## Ga4Au3Ag3Ca2 (No. 44)
rVV10 results
remark: doubtful: it includes the strain energy of another functional's geometry
E_mix (ref. CaAg3Ga2 and CaAu3Ga2, both Cmmm): -20.67 meV atom⁻¹